Calculated properties

wurtzite GaN [P63mc, No. 186], S at the N position
functional: DD-RSH-CAM
shortest S–Ga separation, defect charge +1: 2.25 Å
Δr(S) from the lattice site, q = +1: 0.05 Å